Calculated properties

In(OH)2(H2O)-OIn(OH)2(H2O) + NH2OH(aq) (In–O cleavage, attack via the etchant's O, In2O3 cluster model), pathway with the entering group first bound to the metal, at 1 M etchant with 3 more explicit waters
functional: r2SCAN-D4/SMD//B3LYP-D4
remark: this method missed its lab check; in ωB97M-V/SMD it lies below a neighboring minimum, so is no barrier from that side; includes the metal's uptake of water; the metal may hold too few waters; forms with a further bridge, which can be much lower, were left out
relative Gibbs energy of TS3 (In-O scission, 25 °C, separated reactants = 0): -44.0 kJ mol⁻¹

initially bare Pd(100), after adsorbing 3.3 Cl per nm², reaction 1/2 Cl2(g) → Cl(surface), 1.21 nm² cell
functional: rev-vdW-DF2//r2SCAN+rVV10
remark: r2SCAN+rVV10 missed its lab check; its electronic state is in doubt; r2SCAN+rVV10's magnetism here may be an artefact
avg. reaction energy, zero to current coverage: -2.06 eV
mean reaction energy between 0.8 nm⁻² and this coverage: -2.05 eV

amorphous Ga-Zn oxide (Ga:Zn = 5:1), O atom (bonded to 2 Ga and 1 Zn; 2.94 Å from the defect) at interstitial H (charge -1; as H on metal; nearest metals Ga at 1.5 Å, Zn at 2.0 Å, Ga at 3.0 Å, Ga at 3.3 Å and Ga at 3.3 Å)
functional: r²SCAN
remark: not checked against measurements; a learned potential made the glass; usually not the lowest form at this charge; includes a lasting rearrangement of the glass; without the cell's charged background, about 0.2 eV higher per unit of positive charge; with the core hole its sign may differ
initial-state O 1s binding energy relative to the average for oxygen in the defect-free film: -0.15 eV
change in the atom's initial-state O 1s binding energy on introducing the defect: 0.13 eV

clean (001) face of HfO2 in the monoclinic phase, F atom (bonded to S; one of 5 alike) of intact adsorbed SF6, adsorbed at a surface density of 0.95 × 10¹⁴ per cm²
functional: r2SCAN+rVV10
remark: the surface is metastable, as it has a lower form
d(F–S): 1.56 Å
vertical offset Δz from the highest non-H atom of the pre-adsorption surface: 2.7 Å

dissociation of adsorbed H2O to adsorbed OH and H on Rh(111) with 1.9 preadsorbed acetylacetonate ligands per nm², 1.57 nm² cell, acac: acetylacetonate
functional: rev-vdW-DF2
remark: this method missed its lab check on clean surfaces' barriers; any barrier to entering the layer is left out
energy of the activated complex relative to the reactant in the gas phase: 0.21 eV

monoclinic ZrO2 [P21/c], Cl on O's site next to Mg on Zr's site, charge 0, spin 1/2, on the O site with 3 Zr at a mean 2.09 Å, about C1 symmetry, nucleus: Mg with 5 O at 1.95 to 2.45 Å and 1 Cl at 2.34 Å, part of the defect, 2.33 Å from the atom with the most spin
functional: r2SCAN on HSE06 geometries
remark: this charge is never the stable one; the isotropic part lacks core polarization
²⁵Mg isotropic hyperfine coupling constant: 1.06 MHz
b(²⁵Mg) = (A∥ − a)/2: -0.20 MHz

zinc-blende cadmium(II) telluride, cadmium divacancy (V_Cd–V_Cd), lowest-energy configuration for each charge state
functional: HSE
remark: not checked against measurements
relaxation volume for q = -2, EF at the VBM: -34.8 Å^3
relaxation volume for q = -2, EF at the CBM: -62.3 Å^3
biaxial strain coefficient of the defect formation energy ((001) plane, tensile positive), lowest value over all orientations, charge state -2, Fermi energy at the valence-band edge: 37 meV/%
maximum dE_f/dε over defect orientations for biaxial tensile strain in the (001) plane, q = -2, EF at the VBM: 108 meV/%
rate of change of the formation energy with uniaxial-stress tensile strain along [110], q = -2, Fermi energy at the valence band edge, lowest value over orientations: 15 meV/%
maximum strain derivative of the defect formation energy over orientations, uniaxial tension along [110], charge state -2, Fermi level at the VBM: 73 meV/%

H-terminated Ge(100)-(2×1) with one H per dimer atom, reaction Ge-H* + Si2Cl6 → Ge-Cl* + SiH(SiCl3)Cl2 (ligand's swap with surface hydrogen; SiCl3 = trichlorosilyl), slab model with a 1.28 nm² lateral cell
functional: rev-vdW-DF2//r2SCAN+rVV10
remark: not checked against measurements
reactant adsorption energy (negative if bound): -0.44 eV
energy of reaction between isolated reactants and isolated products: 0.10 eV
E(adsorbed products) − E(separated reactants), before desorption: -0.33 eV
E_des (product): 0.43 eV

AlN(10-10) (clean surface), Si atom (in C2H8NSi; bonded to 2 H and N, and to N of the surface) of reacted SiH3(NMe2) (split into C2H8NSi (on Al and N) and H (on Al)), adsorbed at a surface density of 1.08 × 10¹⁴ per cm²
functional: r2SCAN+rVV10
remark: other products may be lower
d(Si–H): 1.48 Å
d(Si–N): 1.86 Å
Si(adsorbate)-N(surface) bond distance: 1.72 Å
vertical offset Δz from the highest non-H atom of the pre-adsorption surface: 1.7 Å

reaction AlCl3* → AlCl2* + Cl* on Al-terminated θ-CuAl2(001) precovered with 2.2 acac per nm², 1.83 nm² cell, acac: acetylacetonate
functional: harmonic transition-state theory on RPBE//rev-vdW-DF2
remark: the saddle has no imaginary mode on a rigid slab; the surface itself rearranges; counts from the reactant's rearranged layer; the top may be too high, as its layer is in a higher form than the reactant's; may be too fast, as any rise to the separated fragments isn't counted
log10 of the reactive uptake coefficient at 300 °C, excluding site blocking by the layer: -5.6

amorphous In-Zn-O with In:Zn = 5:1, O atom (bonded to 4 In; 3.04 Å from the defect) at an O vacancy (charge 0; the missing O was bonded to 3 In; nearest metals In at 1.6 Å, In at 1.9 Å, In at 2.1 Å, In at 3.6 Å and In at 3.6 Å)
functional: HSE06 on r2SCAN geometries
remark: such values missed their lab check; a learned potential made the glass; the sign means little, as η is near 1
electric quadrupole coupling constant C_Q of the O-17 nucleus: 2.48 MHz

OH-terminated α-cristobalite SiO2(101) with 4.9 single Si-OH groups per nm², band of the antisymmetric N-H stretch of NH2 bonded to Hf (one mode per cell) at the reacting site after the step O-HfI3* + NH3 → O-HfI2(NH2)* + HI (earlier: HfI4 binds at O-H and loses I as HI), computational cell 1.6 nm² in area
functional: GGA-PBEsol
remark: not checked against measurements; another conformer than in r2SCAN+rVV10; the product may have lower forms
IIR per cell (E ⊥ surface): 8.4 km/mol

tetragonal ruthenium oxide [P42/mnm], Ar_i diffusion, [001] direction (fastest transport), Ar partial pressure 1 bar, extrapolated from infinite dilution, compounds not considered
functional: RPBE + harmonic transition-state theory on rescaled r2SCAN geometries and vibrations
remark: not checked against measurements; run without spin, though r2SCAN would give the crystal moments; the small cell strains the interstitial, raising its energy; reaching this path from the most stable site may cost more
base-10 logarithm of the permeability in atoms per meter per second at 100 °C: -114.0
base-10 logarithm of the permeability in atoms per meter per second at 400 °C: -56.8
base-10 logarithm of the permeability in atoms per meter per second at 800 °C: -30.3

Si0.5Ge0.5(100)(2×1) with two H per dimer (one on each atom), etch step (*Ge)(*Si)Si(OH)2 + H2O(g) + H2O(g) → (*Ge)Si(OH)3 + *SiH + H2O(g) (H2O breaking the Si-Si back bond, with a second H2O as the proton's relay; once the site has reacted with 1 H2O), at the Si (initially O 1.64/1.65 Å, Si 2.36 Å, Ge 2.41 Å) where the 2.36 Å bond breaks, 1.22 nm² cell area
functional: rev-vdW-DF2//r2SCAN+rVV10
remark: not checked against measurements; one random arrangement of the alloy
pre-reaction coadsorption energy of the two molecules (negative values indicate binding): -1.00 eV
net energy change from separated reactants to separated products at the best site located: -0.82 eV

TiO2 with an amorphous structure, reaction Ti-O + H2S → Ti-SH + H-O of one molecule with one Ti-O bond, bond selected as typical, Ti–O distance 1.96 Å, first shell of 6 O for the attacked Ti and 3 Ti for the leaving O, Ti–O–Ti angles involving the bond 99°, 102°
functional: r2SCAN+rVV10
remark: barely checked against measurements; a learned potential made the glass; other bonds change too; probably about 0.2 eV too low, to judge by coupled cluster on molecules; the search is unsure in glasses with a metal; the attacked bond doesn't fully break
energy of the transition state with respect to the separated reactants (free molecule and glass): 3.29 eV
ΔE‡ relative to the molecule's lowest minimum beside the bond: 0.79 eV

N on O's site with added H near the interface of amorphous Al2O3 on β-Ga2O3(-201), β-Ga2O3, d = 3.3 Å from interface 1
functional: HSE
remark: one site in one model; a metastable level; the passivant doesn't stay bonded at the defect; includes a wider rearrangement of the stack; an unsure charge correction; its depth differs with its charge; this method missed its lab check
(+5/+4) defect level above EV of β-Ga2O3: 1.15 eV

GaN(0001) with 0.75 ML F (relative to top-layer Ga), ligand transfer F* + TiCl4 → Cl* + TiFCl3, which hands Cl to a top Ga atom (originally bonded to 3 N and 3 F), periodic surface cell, 1.40 nm² in area
functional: RPBE//r2SCAN+rVV10
remark: r2SCAN+rVV10 missed its lab check on barriers; a higher saddle may lie on the way; a lower path may exist; a more strongly bound state lies off this path; other bonds change too; the polar slab has an unscreened field; the saddle may be that of another motion
Ea,overall (largest rise from any state to a later one, incl. desorption): 0.24 eV

Si(001)–Si3N4 interface, Si atom (bonded to 4 Si at 2.35 to 2.38 Å; 3.8 Å from the defect's centre; 9.3 Å into the Si from the interface) at a Si vacancy (charge 0; 9.3 Å into the Si from the interface) in a stack
functional: HSE06 ΔSCF
remark: atoms' shifts narrowly missed their lab check; one small model of the interface; the frozen core made Si's shifts 12% too large in test molecules
ΔBE(Si 2p) vs. the interior mean of defect-free Si: -0.12 eV

α-Ga2O3 (R-3c) with a 3.12% Ti fraction on the Ga sublattice (1.3×10²¹ cm⁻³), q = 0 dopants in a periodic supercell, undoped-host r2SCAN lattice parameters, 1 site symmetry, scalar-relativistic
functional: LAK on r2SCAN geometries
remark: not checked against measurements; another form is close in energy, and other methods may prefer it
mean energy of the third-lowest minority-spin Ti d level in the conduction band (above the valence band edge): 7.40 eV
bottom of the third-lowest minority-spin Ti d level in the conduction band (above the valence band edge): 7.27 eV
top of the third-lowest minority-spin Ti d level in the conduction band (above the valence band edge): 7.53 eV
filling of the third-lowest minority-spin Ti d level in the conduction band: 0.0 %
share on Ti of the third-lowest minority-spin Ti d level in the conduction band: 35 %

heavily Cd-doped γ-InSe (R3m), [Cd] = 1.1×10²¹ cm⁻³ (6.25% of In sites), bulk layered crystal, periodic neutral dopants, site beside 3 Se and 1 In (lower half of its layer, along z), undoped r2SCAN+rVV10 lattice, site symmetry 3m, no SOC
functional: r2SCAN on r2SCAN+rVV10 geometries
remark: the same calculation in HSE06 missed its lab check; another form is close in energy, and other methods may prefer it
Burstein–Moss shift of the undoped host at the same hole concentration in the rigid-band approximation: 0.889 eV
optical effective mass of the undoped host at the same hole concentration in the rigid-band approximation: 0.668 m_0
unscreened free-carrier plasma energy from rigid emptying of the undoped host's valence bands to the same hole concentration: 1.48 eV

clean a-InGaZnO4 slab, reaction SiH(NMe2)3 → SiH(NMe2)2* + NMe2* (dissociative adsorption), simulation box cross-sectional area: 1.16 nm2
functional: transition-state theory on rev-vdW-DF2//r2SCAN+rVV10
remark: r2SCAN+rVV10 missed its lab check on barriers; a higher saddle may lie on the way; one patch of a glass that a learned potential made
log10 of the rate constant (s⁻¹) for reaction from the adsorbed state at 100 °C: -2.8
log10 of the rate constant (s⁻¹) for reaction from the adsorbed state at 200 °C: 0.4
log10 of the rate constant (s⁻¹) for reaction from the adsorbed state at 300 °C: 2.6
log10 of the rate constant (s⁻¹) for reaction from the adsorbed state at 400 °C: 4.1

thermal ALD of TiSi2 on Si-terminated C49-TiSi2(021) (axes a < c < b) from TiCpCl3, then Si3H8, doses: 10 Pa for 2 s then 100 Pa for 10 s, with 5 s purges
functional: a mean-field microkinetic model on r2SCAN+rVV10//rev-vdW-DF2 (worse than guessing on published processes)
remark: this model missed its lab check; the model has no sink for the precursor's carbon, so any that stays limits growth; no growth of TiSi2, with solid SiC favoured; that may be false, as this functional puts deposition too far uphill
net Si deposition per ALD cycle at 400 °C: 0.00 atoms/nm²
net Ti deposition per ALD cycle at 400 °C: 0.00 atoms/nm²

the reaction AlH3(N(CH3)3)* → AlH3* + N(CH3)3* on Pt(111)
functional: rev-vdW-DF2
remark: this method missed its lab check; the path may rise further; it probably has a faster way to split; only an estimate, as no saddle converged; further bonds break past the saddle
forward activation barrier from the adsorbed reactant: 0.31 eV
energy of the activated complex relative to the reactant in the gas phase: -0.18 eV

ferroelectric o-phase (Pca21) Hf0.5Zr0.5O2 (001) layer between two grounded W (110) contacts, 8 cation planes thick, ordered alloy, bcc W strained to fit the film, single domain, polarization counted from cubic fluorite, with Ga in place of all the outermost cations and 1/2 O removed for each outermost cation at its top interface, polarized away from the top interface, planes counted from the interface that the polarization points away from
functional: r2SCAN+rVV10
remark: not checked against measurements; an interface reacted
layer-averaged cation Bader charge (cation layer 7): 2.67 e
layer-averaged cation Bader charge (cation layer 8): 2.33 e

monoclinic tungstic oxide [P21/c], Pt interstitial (Pt_i), under the most favourable growth conditions for the dopant, Δμ_Pt = 0 eV relative to the elemental phase
functional: r2SCAN with HSE06 band edges
remark: a lower state may be missing; not checked against measurements
E_f(q = +4, EF = E_VBM): -6.54 eV
E_f(q = +2, EF = E_VBM): -2.40 eV
defect formation energy at mid-gap: -0.33 eV

gaseous Lu(C5Me5)2(allyl), of the crystal in space group I-4, Z = 4 (primitive cell)
functional: rev-vdW-DF2
permanent electric dipole moment (μ): 1.49 D
mean distance between bonded lutetium and carbon atoms: 2.584 Å

bimolecular gas-phase exchange reaction Si(CH3)4 + SiH3N(CH3)2 → Si(CH3)3(N(CH3)2) + SiH3CH3
functional: transition-state theory with Eckart tunneling on ωB97M-V//ωB97X-D3(BJ)
remark: not checked against measurements
log10(k∞/k_coll) at 100 °C: -36.5
log10(k∞/k_coll) at 200 °C: -30.3
log10(k∞/k_coll) at 300 °C: -26.3
log10(k∞/k_coll) at 400 °C: -23.4

amorphous In-Ga-Zn oxide (In:Ga:Zn = 2:1:3), In atom (bonded to 5 O; to 6 O without the defect; 3.04 Å from the defect) at interstitial H (charge -1; as H on metal; nearest metals Zn at 1.7 Å, Zn at 1.7 Å, Zn at 2.5 Å, Zn at 2.7 Å and In at 3.0 Å)
functional: r²SCAN
remark: such values missed their lab check, which had only other elements; a learned potential made the glass; usually not the lowest form at this charge; includes a lasting rearrangement of the glass
¹¹⁵In quadrupole coupling C_Q (eQV_zz/h): -291 MHz
asymmetry ηQ of the quadrupole coupling tensor: 0.81

hexagonal lanthanum(III) oxide, Al-Ge pair (Al_La–Ge_La), defect charge 0, electron spin 1/2, point symmetry ~C1
functional: DD-PBE0 on HSE06 geometries
remark: this charge is never the stable one
net spin magnetization summed over all Al sites: 0.01 electrons
net spin magnetization summed over all Ge sites: 0.50 electrons
net spin magnetization summed over all La sites: 0.04 electrons
net spin magnetization summed over all O sites: 0.46 electrons

amorphous Al2O3 on an amorphous InGaZn4O7 substrate, O atom (bonded to 1 C at 1.24 Å and 1 In at 2.28 Å with an angle of 128°; bonded to the added C; 1.5 Å into the amorphous InGaZn4O7 from the interface) at C on O's site with added H (charge +7; 2.8 Å into the amorphous InGaZn4O7 from the interface) in a stack
functional: PBEsol ΔSCF on HSE06 geometries
remark: atoms' shifts narrowly missed their lab check; one small model of the interface; includes a wider rearrangement of the stack; an unsure alignment; atoms move off their sites
EB − ⟨EB⟩ for O 1s (average taken inside the amorphous InGaZn4O7 without the defect): 2.46 eV
ΔE_init(O 1s) relative to the mean binding energy inside defect-free a-InGaZn4O7: 1.33 eV
O 1s CLS, screening part (ref. mean line inside defect-free a-InGaZn4O7): 1.13 eV

a-In–Ga–Zn–O with cation ratio In:Ga:Zn = 5:1:6, Zn atom (bonded to 4 O at 1.93 to 2.02 Å), defect-free, melt-quenched sample 6
functional: HSE06 on r2SCAN geometries
remark: such values missed their lab check; a learned potential made the glass
QCC C_Q for Zn-67: 18.7 MHz

a-In–Ga–Zn–O with cation ratio In:Ga:Zn = 4:1:1, O atom (neighbours Zn at 1.93 Å (which has 4 O), In at 2.11 Å (6 O), In at 2.15 Å (5 O), In at 2.53 Å (4 O); 3.1 Å from the defect) at an O vacancy (charge 0; the missing O was bonded to 4 In; nearest metals In at 1.8 Å, In at 2.1 Å, In at 2.2 Å, In at 2.8 Å and In at 3.5 Å), smeared by 1 eV, energy axis anchored to the peak position measured for ZnO
functional: r2SCAN with half a core hole
remark: not checked against measurements; a learned potential made the glass; includes a lasting rearrangement of the glass
absolute height of the 1st of 4 peaks in the oxygen K-edge absorption spectrum: 1.01 Mb
maximum cross-section σ_max of O K-edge absorption peak 2 of 4: 0.86 Mb
photoabsorption cross-section σ at the 3rd of 4 O K-edge peaks: 0.78 Mb
O K-edge XAS peak cross-section (peak 4 of 4): 0.43 Mb